Crystal & Symmetry & System & Functional & Remark & Surface energy [J/m^2] \\
\hline
SLAO & #14 & (001) face & r2SCAN & - & 1.09 \\
La$_{3}$RuN$_{4}$F & #140 & (213) face & r2SCAN+rVV10 & - & 1.17 \\
osmium dioxide & #136 & (211) face & r2SCAN & - & 1.85 \\
Sc$_{2}$GaAl$_{5}$ & #123 & (113) face & r2SCAN+rVV10 & - & 1.55 \\
MgScS$_{2}$ & #166 & (10$\bar{1}$4) face & r2SCAN & - & 0.56 \\
La$_{2}$ZnO$_{4}$ & #62 & (001) face & r2SCAN & - & 0.92 \\
Rh$_{2}$Te & #225 & (100) face & PBEsol & - & 0.77 \\
Ga$_{2}$Ge$_{2}$Se & #141 & (112) face & r2SCAN & - & 0.73 \\
Tl$_{2}$CuAuGe$_{2}$Te$_{6}$ & #15 & (010) face & r2SCAN & perhaps lowered by a distortion & 0.17 \\
AlCrZr$_{12}$N$_{16}$ & #123 & (001) face & PBEsol & - & 1.46 \\
Mn$_{2}$TiO$_{6}$ & #136 & (100) face & r2SCAN & - & 1.30 \\
Li$_{2}$MgB$_{2}$ & #166 & (0001) face & r2SCAN+rVV10 & - & 0.50 \\
sodium auride & #225 & (311) face & r2SCAN & perhaps lowered by a distortion & 0.13 \\
InAlTe$_{2}$ & #122 & (213) face & r2SCAN+rVV10 & - & 0.33 \\
Ca$_{3}$Y$_{3}$Bi$_{2}$Te$_{4}$ & #164 & (01$\bar{1}$4) face & r2SCAN+rVV10 & - & 0.55 \\
Ca$_{3}$AlSb$_{3}$ & #62 & (101) face & r2SCAN & - & 0.57 \\